First-principles data

PBE predicts that SrMgF4 in Cmc21, #36 ((001) in-plane biaxial strain of +2%, no out-of-plane cell relaxation) has an energy relative to the unstrained cell of 3.884 meV/atom and a mean in-plane stress, positive in tension of 2.716 GPa.